formula, symmetry, system, functional, remark, valence-band DOS effective mass md* from HSE06 [m_e]
SnIn2Te, I-42d, -, "HSE06 with spin-orbit coupling where it matters, at 300 K", -, 0.66
SnCdAg2Te4, I-4, carriers: holes, "HSE06 with spin-orbit coupling where it matters, at 300 K", -, 0.45
InSc3S6, R3, -, "HSE06 with spin-orbit coupling where it matters, at 300 K", -, 0.82
Tl2HgSnTe4, I-42m, -, "HSE06 with spin-orbit coupling where it matters, at 300 K", -, 0.49
SnHgAg2Te2S2, C2, -, "HSE06 with spin-orbit coupling where it matters, at 300 K", -, 0.48
ZrCuSiAs-type MnLaAsO, -, carriers: holes, "HSE06 with spin-orbit coupling where it matters, at 300 K", without spin-orbit coupling, 2.21
InBiSe, Pnma, -, "HSE06 with spin-orbit coupling where it matters, at 300 K", -, 0.87
Cd2HgMgSe4, I-42m, -, "HSE06 with spin-orbit coupling where it matters, at 300 K", -, 1.11
CuGeAsSe, Pca21, carriers: holes, "HSE06 with spin-orbit coupling where it matters, at 300 K", -, 0.41
CuNd2CsS4, Cmcm, carriers: holes, "HSE06 with spin-orbit coupling where it matters, at 300 K", without spin-orbit coupling, 3.16
MgAg2SiS4, I-42m, -, "HSE06 with spin-orbit coupling where it matters, at 300 K", -, 2.97
AgDyTe2, P-421m, -, "HSE06 with spin-orbit coupling where it matters, at 300 K", without spin-orbit coupling, 0.40
SnIn2ZnO6, R3, -, "HSE06 with spin-orbit coupling where it matters, at 300 K", -, 12.08
Cd5TeS4, I-4, carriers: holes, "HSE06 with spin-orbit coupling where it matters, at 300 K", -, 0.95
BeHg2Te3, Cc, carriers: holes, "HSE06 with spin-orbit coupling where it matters, at 300 K", -, 0.48
Mg3Hg2Te5, I-4m2, -, "HSE06 with spin-orbit coupling where it matters, at 300 K", -, 0.67